Calculated properties

formula  space group  case  functional  result
ordered HgS0.5Se0.5  P-4m2  uniaxial strain ε = +0.5% along [001]  PBEsol  volume 27.2 Å³ per atom
Pt2Cu3Al3  P-6m2  -  PBEsol  volume 14.7 Å³ per atom
Ti2AlO4  Fd-3m  external pressure of 6 GPa  GFN1-xTB (tight binding)  volume 9.0 Å³ per atom
La2RuTiO6  Fm-3m  external pressure of 15 GPa  PET-OMat-S (machine-learned potential)  volume 11.6 Å³ per atom
MgZn7O8  Amm2  -  AM05  hole mass (harmonic mean over directions) 0.543 m_e
Li2Pd4BiAsO8  P4mm  -  HSE06@PBE  theoretical band gap 1.74 eV
SrPbSn2O6  I-42m  uniaxial strain ε = -0.5% along [110]  SevenNet-0 (machine-learned potential)  energy relative to the unstrained cell 0.201 meV/atom; uniaxial stress, positive in tension -0.927 GPa
SbB3P4  R3m  external pressure of 3 GPa  GFN1-xTB (tight binding)  volume 13.6 Å³ per atom
PbSiP2  P3m1  -  PBE+D3(BJ)  formation energy 0.07 eV per atom
AgInSe2  R-3m  +2.4% uniaxial strain along [1-100], other dimensions held  optB88-vdW  density of states within about 0.2 eV of the Fermi level 0.380 states/eV per atom; mean Fermi velocity 4.061 10⁵ m/s; energy relative to the unstrained cell 3.898 meV/atom; uniaxial stress, positive in tension 2.163 GPa
HfSiC2  P3m1  -  PBEsol  volume 13.0 Å³ per atom
PtNiGeSi  P21/m  +6.75% shear, axes [001] and [010]  RPBE  density of states within about 0.2 eV of the Fermi level 0.370 states/eV per atom